Q: What does r²SCAN+rVV10 give for a vacuum-separated ZrO2 (-101) slab containing 8 cation layers and constructed from the monoclinic structure (space group P21/c) (with 1 HCl taken up on each face per 35 Å² cell) (remark: not checked against measurements)?
A: The bond length averaged over surface chlorine atoms attached to 1 cation is 2.41 Å, the average partial charge (Bader) on surface Cl attached to 1 cation is -0.67 e, the average metal–oxygen bond distance for surface O bonded to 3 cations is 2.11 Å, the avg. Bader charge of surface O (CN = 3) is -1.31 e, the mean surface M–(μ_2-OH) distance is 2.20 Å and the mean Bader charge of surface μ_2-OH is -0.68 e.

Task: estimate the r²SCAN+rVV10 result for a free-standing (100) film of 6 cation layers cut from polar orthorhombic (Pca21) Hf0.5Zr0.5O2 (polar axis c, Hf and Zr in alternate planes, with 2 HCl taken up on each face per 26 Å² cell) (remark: not checked against measurements).
Answer: mean bond length of Cl bound to 1 cation (at the polarization's positive face) 2.51 Å, mean Bader charge of Cl bound to 1 cation (at the polarization's positive face) -0.68 e, average bond length of 2-fold coordinated Cl at the positive polar surface 2.68 Å, average q_Bader of Cl bound to 2 cations (P+ face) -0.66 e, average bond length of 3-fold coordinated O at the positive polar surface 2.10 Å and average q_Bader of O bound to 3 cations (P+ face) -1.31 e

Task: estimate the r²SCAN+rVV10 result for a vacuum-separated HfO2 (-101) slab containing 8 cation layers and constructed from the monoclinic structure (space group P21/c) (with 1 × (O replaced by 2 Cl) on each face per 35 Å² cell) (remark: not checked against measurements).
Answer: bond length averaged over surface chlorine atoms attached to 1 cation 2.36 Å, average partial charge (Bader) on surface Cl attached to 1 cation -0.62 e, average metal–chlorine bond distance for surface Cl bonded to 2 cations 2.58 Å, avg. Bader charge of surface Cl (CN = 2) -0.66 e, average metal–oxygen bond distance for surface O bonded to 3 cations 2.08 Å and avg. Bader charge of surface O (CN = 3) -1.29 e